{"formula": "In₂Al₂NAs₃", "sg": "Pmm2", "case": "ε = +2% along [001], all other strain components zero", "xc": "GFN1-xTB (tight binding)", "remark": "doubtful: it relaxed to a cell whose proportions differ from the given one's by over 8%", "E_strain [meV per atom]": 1.189, "uniaxial stress σ (positive in tension) [GPa]": 0.930}
{"formula": "SrSiCl₆", "sg": "Fm3̄m", "xc": "HSE", "mass per unit volume [g/cc]": 2.063, "mean NN distance [Å]": 2.293, "a [Å]": 10.19, "⟨d_NN⟩ (Sr site, 6-fold coordination) [Å]": 2.886}
{"formula": "CrBiTe₂", "sg": "R3̄m", "case": "at 4.5 gigapascals", "xc": "r²SCAN", "mean atomic volume [Å³ per atom]": 27.6}
{"formula": "Ge7Si", "sg": "Cm", "case": "+0.75% uniaxial strain along [100]", "xc": "LDA", "mean atomic volume [Å³ per atom]": 22.3}